Formula, Method, Remark, Harmonic free energy of adsorption at 10 Pa and 200 °C [eV], Harmonic free energy of adsorption at 10 Pa and 300 °C [eV], Harmonic free energy of adsorption at 10 Pa and 400 °C [eV]
SiI3OCH(CH3)2 adsorbed on C54-TiSi2(111) with Si termination, optB88-vdW//rev-vdW-DF2, the same calculation in rev-vdW-DF2 missed its lab check on binding energies, 0.47, 0.76, 1.04
CH4 adsorbed on Rh(111), rev-vdW-DF2, this method missed its lab check on binding energies, 0.65, 0.80, 0.95
H2O adsorbed on Mo(111), optB88-vdW//rev-vdW-DF2, the same calculation in rev-vdW-DF2 missed its lab check on binding energies, 0.29, 0.50, 0.71
CH3OH adsorbed on Ru(0001), rev-vdW-DF2, this method missed its lab check on binding energies, 0.42, 0.65, 0.88